BLYP run on tetragonal Y4SiAs2Se [I-4m2] finished: electronic DOS in a window of about ±0.4 eV centered on the Fermi energy = 0.206 states/eV per atom
PBEsol+DMFT run on tetragonal Mg4CuO5 [I4/mmm] finished: largest local d moment surviving at long times in the paramagnet = 0.917 μB, maximum short-time (τ = 0) d-shell moment = 0.959 μB
PET-MAD-S 1.6 (machine-learned potential) run on hexagonal Ti2TaZn6 [P6/mmm] finished: atomic volume = 14.9 A^3/atom
r2SCAN meta-GGA run on monoclinic GaAl2N2P [Cm] finished: formation energy from the elements = -0.80 eV atom⁻¹
GGA-PBEsol run on triclinic Y3CuO6 (110) surface [P-1], 8.6 Å thick finished: ionization energy = 5.53 eV
r2SCAN meta-GGA run on monoclinic Sn5Se6 (010) surface [C2/m], 18.4 Å thick finished: surface energy σ = 0.39 J m⁻²
rev-vdW-DF2 run on monoclinic Pt2SSe2Te [P2_1], sheet, thickness of 2 layers (remark: doubtful) finished: ionization energy = 5.71 eV
HSEsol run on Pd6Sb2P [P31m] finished: electronic DOS in a window of about ±0.4 eV centered on the Fermi energy = 0.442 states/eV per atom
DFT-LDA run on tetragonal TiNb2Cu (110) surface [P4mm], 9.2 Å thick finished: electronic DOS in a window of about ±0.2 eV centered on the Fermi energy = 1.098 states/eV per atom
r2SCAN meta-GGA run on monoclinic Ba3Cu2Si4 (110) surface [C2/m], 7.7 Å thick finished: surface energy σ = 0.73 J m⁻²
MGGAC run on LiZrSe2, (11-20) film, about 11 Å thick, with Te for the outermost Se finished: theoretical band-gap energy = 0.00 eV
GGA-PBEsol run on orthorhombic La4Pt3Au [Pmm2], Au(La)⁰ center (next to 7 Pt), supercell size: 32 atoms, reference: pure elements (remark: doubtful) finished: defect formation energy = 1.71 eV
DFT-LDA run on cubic CoCuAl [F-43m], Pt(Cu) center, 1 of 8 replaced finished: electronic DOS in a window of about ±0.4 eV centered on the Fermi energy = 1.122 states/eV per atom, total magnetization of the cell = 0.004 μB, largest local magnetic moment (spin contribution) = 0.004 μB
DFT-LDA run on hexagonal Sc2SnN (11-20) surface [P6_3/mmc], 4.9 Å thick finished: workfunction = 3.14 eV
DFT-LDA run on hexagonal Zr2Ge (10-10) surface [P-62m], 6.4 Å thick finished: electronic DOS in a window of about ±0.2 eV centered on the Fermi energy = 1.602 states/eV per atom
GGA-PBEsol run on CsKPdH4 [I-4m2], Ba substituting for Cs, 1 in 4 (remark: doubtful) finished: total magnetization of the cell = 0.182 μB, largest local magnetic moment (spin contribution) = 0.007 μB